Crystal, Case, Theory, Remark, Piezoelectric tensor component e33 [C/m2], Piezoelectric tensor component e31 [C/m2], Piezoelectric tensor component e15 [C/m2], "Substrate-clamped piezoelectric coefficient (e31,f) [C/m2]"
wurtzite GaN with 8.33% Gd on the cation sublattice, "film orientation (0001), +1% biaxial strain, single quasi-random Ga₄₄Gd₄N₄₈ supercell, mono-domain", DFT (LDA), not checked against measurements, 1.26, -0.44, -0.27, -0.86